Tl2VTe3O12 [R-3m]; r2SCAN; m_e* in the ab plane: 1.7 m₀; electron effective mass m_e* along the c direction: 1.2 m₀